Simulation summary

With DFT (PBEsol), we obtain for TiWO5 [Pmc21] (+2.25% shear strain between [001] and [010]) an E(ε) − E(0) of 0.552 meV per atom and a shear component of the stress tensor of 0.479 GPa.

With DFT (PBE), we obtain for W3Ta [P2/m] an average Ta-site bond length (8 nearest neighbors) of 2.786 Å.

With MACE-MPA-0 (machine-learned potential), we obtain for HfTi2NbO8 [Imm2] (remark: without LO-TO splitting) a highest-frequency Γ mode without LO–TO splitting of 676 cm⁻¹.

With rev-vdW-DF2, we obtain for Ge2Si3C3Sn2 [R3m] a formation energy of 0.4 eV per atom.